Simulation summary

the first intermediate in the aqueous cleavage of the Si-Ge bond of Si(GeH3)(SiH3)(OH)-GeH3 (a cluster model of SiGe) by HF2⁻, 3 further explicit waters, etchant at 1 mol/L, associative path; at this point: adduct by B3LYP-D4/C-PCM => Si-Ge distance (bond to the leaving group) 2.553 Å, Si-F distance (new bond) 1.809 Å, angle between the new bond and the bond to the leaving group 176 degrees
SiF3-Ge(GeH3)3 + H2O in water, first intermediate of Si-Ge bond hydrolysis (cluster model of SiGe), 3 further explicit waters, in pure water, associative path; at this point: adduct by B3LYP-D4/C-PCM => Si-Ge distance (bond to the leaving group) 2.393 Å, Si-O distance (new bond) 1.695 Å, angle between the new bond and the bond to the leaving group 124 degrees
second intermediate species formed when an aqueous OH⁻ ion breaks the silicon–germanium bond of the SiGe model compound Si(SiH3)2(OH)-GeH3, 3 further explicit waters, etchant at 1 mol/L, associative path; at this point: with the bond broken and a new group on the center by B3LYP-D4/C-PCM => Si-Ge distance (bond to the leaving group) 4.226 Å
fourth TS on the aqueous pathway for HF2⁻-induced Si–Ge bond cleavage in the SiF3–Ge(SiH3)3 cluster representing SiGe, 3 further explicit waters, etchant at 1 mol/L, associative path; at this point: H transfer by B3LYP-D4/C-PCM => Si-Ge distance (bond to the leaving group) 4.513 Å, magnitude of the imaginary frequency 1145 cm-1
third transition state for neutral hydrolysis of the Si-Ge bond of Si(OH)2F-GeH3, a cluster model of SiGe, in pure water, 3 further explicit waters, in pure water, associative path; at this point: H transfer by B3LYP-D4/C-PCM => Si-Ge distance (bond to the leaving group) 4.314 Å, magnitude of the imaginary frequency 450 cm-1
intermediate in the aqueous oxidation of the Si-Ge bond of Si(GeH3)(SiH3)(OH)-GeH3 (a cluster model of SiGe) by H2O2, 3 further explicit waters, etchant at 1 mol/L, multistep oxidation; at this point: adduct by B3LYP-D4/C-PCM => Si-Ge distance (bond to the leaving group) 2.541 Å
second intermediate of the Si(GeH3)(OH)2–GeH3 cluster (modelling SiGe) during hydrolytic cleavage of its Si–Ge bond in water, 6 further explicit waters, in pure water, associative path; at this point: with the bond broken and a new group on the center by B3LYP-D4/C-PCM => Si-Ge distance (bond to the leaving group) 4.126 Å
INT1 for NH3-aided hydrolysis of the Si–Ge bond in Si(GeH3)3–GeH3 (SiGe cluster model) in water, 3 further explicit waters, etchant at 1 mol/L, associative path; at this point: adduct by B3LYP-D4/C-PCM => Si-Ge distance (bond to the leaving group) 2.396 Å, Si-O distance (new bond) 1.856 Å, angle between the new bond and the bond to the leaving group 91 degrees
first transition state in the aqueous oxidation of the Si-Ge bond of SiH(GeH3)(OH)-GeH3 (a cluster model of SiGe) by H2O2 with HCl, 3 further explicit waters, etchant at 1 mol/L, its parts already together, multistep oxidation; at this point: Si-O forms and H transfer by B3LYP-D4/C-PCM => Si-Ge distance (bond to the leaving group) 2.388 Å, magnitude of the imaginary frequency 293 cm-1, Si-O distance (forming bond) 1.918 Å, angle between the forming bond and the bond to the leaving group 95 degrees
third transition state for cleavage of the Si–Ge bond in the SiGe cluster model Si(OH)F2-GeH3 by OH⁻ in aqueous solution, 3 further explicit waters, etchant at 1 mol/L, associative path; at this point: H transfer by B3LYP-D4/C-PCM => Si-Ge distance (bond to the leaving group) 4.136 Å, magnitude of the imaginary frequency 1142 cm-1
intermediate of Si-Ge bond cleavage by water with H3PO4 as assisting agent in the SiGe cluster model Si(GeH3)3-GeH3, aqueous phase, 3 further explicit waters, etchant at 1 mol/L, direct path with no adduct; at this point: with the bond broken and a new group on the center by B3LYP-D4/C-PCM => Si-Ge distance (bond to the leaving group) 4.366 Å, Si-O distance (new bond) 1.699 Å, angle between the new bond and the bond to the leaving group 42 degrees
second transition state (TS2) on the pathway in which OH⁻ attacks Si(OH)3-Ge(GeH3)3 (a cluster representing SiGe) in water and breaks its Si–Ge bond, 3 further explicit waters, etchant at 1 mol/L, associative path; at this point: Si-Ge breaks by B3LYP-D4/C-PCM => Si-Ge distance (bond to the leaving group) 2.866 Å, magnitude of the imaginary frequency 70 cm-1